Simulation summary

| Crystal | Symmetry | Case | Theory | Remark | Result |
|---|---|---|---|---|---|
| amorphous InGaZnO4 | - | O atom (bonded to 2 In, 1 Ga and 1 Zn; 2.98 Å from the defect) at an O vacancy (charge 0; the missing O was bonded to 2 Ga and 1 Zn; nearest metals Ga at 1.6 Å, Zn at 1.6 Å, Ga at 1.7 Å, Zn at 3.1 Å and In at 3.3 Å) | HSE06 on r2SCAN geometries | such values missed their lab check; a learned potential made the glass | C_Q (e²qQ/h) of ¹⁷O 2.19 MHz |
| Ga₂O₃ in the amorphous state | - | O atom (neighbours Ga at 1.84 Å (which has 5 O), Ga at 1.86 Å (4 O), Ga at 1.88 Å (5 O); 2.57 Å from the defect) at interstitial H (charge -1; as H on metal; nearest metals Ga at 1.6 Å, Ga at 2.8 Å, Ga at 2.9 Å, Ga at 3.0 Å and Ga at 3.2 Å) | LAK ΔSCF on r2SCAN geometries | not checked against measurements; a learned potential made the glass; usually not the lowest form at this charge; without the cell's charged background, about 0.2 eV higher per unit of positive charge | oxygen 1s core-level binding energy minus its mean value in the film without defects -0.34 eV |
| gas-phase reaction GeH3(NHtBu) → GeH2 + tBuNH2 | - | - | ωB97M(2)//PBE0-D3(BJ) | not checked against measurements | 298 K reaction enthalpy 151.1 kJ/mol |
| [RuF₆]2- in aqueous media | - | octahedral, S = 1 | ωB97M-V/SMD//B3LYP-D4 with 12 explicit outer waters | - | summed IAO partial charge of the outer waters -0.30 e |
| oxygen vacancy in amorphous gallium–zinc oxide (Ga:Zn atomic ratio 1:2) | - | averaged over samples | r2SCAN meta-GGA | a learned potential made the glass; not checked against measurements; the RPA puts such levels lower in energy | (+2/0) charge transition level below the conduction band minimum, between the most stable site of each charge state -0.08 eV |
| amorphous In-Ga oxide (In:Ga = 1:5) | - | In atom (bonded to 6 O at 2.12 to 2.26 Å), defect-free, quenched sample 2 | r2SCAN meta-GGA | such values missed their lab check, which had only other elements; a learned potential made the glass; the sign means little, as η is near 1 | ¹¹⁵In quadrupole coupling C_Q (eQV_zz/h) 98 MHz; ηQ 0.96 |
| H-terminated Si(110) (one H per surface Si atom) | - | band of the antisymmetric C-H stretch of CH3 bonded to Si (6 modes per cell) at the reacting site after the step Si-H* + SiMe3(NMe2) → Si-SiMe3* + HNMe2, simulation cell of 1.3 nm² | r2SCAN+rVV10 | the product may have lower forms | minimum harmonic wavenumber among the band's modes 3091 cm-1; highest harmonic normal-mode frequency within the band 3121 cm-1 |
| CH₃CH(CH₃)NCCH₂ on Ni/Si-terminated NiSi(111) | - | - | RPBE//rev-vdW-DF2 | the same calculation in rev-vdW-DF2 missed its lab check | binding energy to the surface (negative if bound) -1.29 eV; reaction energy to form it from the gases CH₄, NH₃ and H₂ 5.49 eV |
| GaN | - | Al_Ga–Hᵢ complex, charge -1, Cs symmetry, local vibrational mode: the 5th highest of 6, in a phonon gap | r2SCAN meta-GGA | - | kinetic energy distribution (KED) fraction for the Al atom in the defect 0.48; fraction of the mode's kinetic energy on an N atom 1.92 Å from the defect's Al (larger fraction of 2 such atoms) 0.10; modal KE fraction (nearby Ga, higher value of 2) 0.07; fraction of the mode's kinetic energy on a nearby Ga atom (smaller contribution of 2 such atoms) 0.07; fractional contribution to the mode kinetic energy from a Ga neighbour 1.84 Å away from the H of the defect 0.04; fraction of the mode's kinetic energy on an N atom 1.92 Å from the defect's Al (smaller fraction of 2 such atoms) 0.02 |
| β-Si3N4 | P63/m | C on N's site next to interstitial O, charge +1, on the N site with 3 Si at 1.73 Å, atom: Si with 1 O at 1.62 Å and 3 N at 1.67 to 1.70 Å, 1.6 Å from the defect | PBEsol ΔSCF on r2SCAN geometries | such values missed their lab check; the frozen core may make Si's shifts 10 to 20% too large | ΔEB(Si 2p) relative to the perfect crystal 0.84 eV |
| gas-phase reaction SiCl3N(C(CH3)(NCH(CH3)2))(CH(CH3)2) → SiCl3N(C(CH3)(NCH(CH3)2))(CHCH3) + CH3 | - | - | rev-vdW-DF2//PBE0-D3(BJ) | not checked against measurements | ΔHr(T = 298 K) 297.0 kJ/mol |
| pristine Ru(0001) | - | reaction C2H5S* → C2H4 + SH* at a full inhibitor layer of ethanethiol (bound by EtSH → C2H5S* + ½ H2; 6.3 per nm²), supercell area of 1.57 nm² | transition-state theory on r2SCAN+rVV10 | this method missed its lab check on layers' densities and losses; a higher saddle may lie on the way; the loss may only thin the layer; the path was followed in a higher electronic state; the saddle covers only part of the step; with estimated vibrations | log10 of the site-normalised net rate (s⁻¹) at 150 °C, parallel reactions not considered -5.7; log10 of the site-normalised net rate (s⁻¹) at 250 °C, parallel reactions not considered -2.1; log10 of the site-normalised net rate (s⁻¹) at 350 °C, parallel reactions not considered 0.3; log10 of the site-normalised net rate (s⁻¹) at 450 °C, parallel reactions not considered 2.1 |
| a-HfO₂ (6.7 OH/nm²) | - | surface Hf atom (bonded to 6 O, and to F of the adsorbate; 3.1 Å below the adsorbate-free surface's top heavy atom) beside intact adsorbed WF6, surface coverage 0.84 nm⁻² | PBEsol ΔSCF on r2SCAN+rVV10 geometries | its lab check passed, but had no case like this; one small patch, and a learned potential made the glass; partly dissociated, with a bond stretched by over 18%; a bond of the surface opens; less sure for a transition metal in a compound | XPS chemical shift of Hf 4f7/2 from the substrate component 0.67 eV |
| Co₂ScSi₂ | I4/mmm, No. 139 | monocrystalline with (110) top facet, current flow in the plane of that facet and normal to [11̄0], zero surface specularity | r2SCAN + a Boltzmann size-effect model | not checked against measurements; its bulk resistivity comes from a calculation that missed its lab check | 295 K resistivity of a square nanowire, 5 nm × 5 nm cross-section 25.0 uOhm cm; 295 K resistivity of a square nanowire, 10 nm × 10 nm cross-section 16.8 uOhm cm; 295 K resistivity of a square nanowire, 20 nm × 20 nm cross-section 12.8 uOhm cm |
| amorphous indium gallium zinc oxide with an atomic ratio of In:Ga:Zn = 1:3:2 | - | O atom (bonded to 1 In, 1 Ga and 1 Zn; 2.70 Å from the defect) at interstitial H (charge -1; as H on metal; nearest metals Zn at 1.7 Å, Zn at 1.7 Å, Zn at 2.4 Å, Zn at 3.1 Å and In at 3.1 Å) | r2SCAN meta-GGA | such values missed their lab check; a learned potential made the glass; usually not the lowest form at this charge | C_Q (e²qQ/h) of ¹⁷O 4.27 MHz; ηQ 0.74 |
| amorphous indium gallium zinc oxide with an atomic ratio of In:Ga:Zn = 2:1:1 | - | O atom (neighbours Zn at 1.94 Å (which has 4 O), Zn at 1.97 Å (4 O), In at 2.19 Å (5 O), In at 2.32 Å (6 O); 2.53 Å from the defect) at an O vacancy holding two H (charge +1; as two H on metals; the missing O was bonded to 1 In, 1 Ga and 2 Zn; nearest metals In at 1.8 Å, Zn at 2.2 Å, Zn at 2.2 Å, Ga at 2.3 Å and Zn at 3.5 Å) | LAK on r2SCAN geometries | a learned potential made the glass; the structure isn't a minimum in HSE06; this form is never the stable one in HSE06 | isotropic ¹⁷O hyperfine constant a_iso -34.6 MHz; smallest-magnitude ¹⁷O A-tensor principal component -10.6 MHz; oxygen-17 principal hyperfine parameter A of intermediate magnitude -11.4 MHz; ¹⁷O hyperfine tensor eigenvalue of greatest magnitude -81.7 MHz |